At the r²SCAN+rVV10 level, a lone Ni adatom at a square-microfaceted A step on Re(0001) shows a distance to the nearest Re atom at the step's foot of 2.45 Å, a qB at the foot of the step of -0.16 e and a magnitude of the Hirshfeld spin moment at the step's foot of 0.00 μB.